Calculations on YSc2InN4 [P2/m] with DFT-PBEsol yield a mean electron effective mass of 0.26 m_e.
Calculations on BaCa4Te3Se2 [Cm] with DFT-PBEsol (remark: doubtful) yield a mean electron effective mass of 0.36 m_e.
Calculations on MgGa2SnAs4 [I-42m] with DFT-r2SCAN yield a mean electron effective mass of 0.06 m_e.
With DFT-PBEsol, we obtain for BaSrPbS4 [P2_1/m] a mean electron effective mass of 0.41 m_e.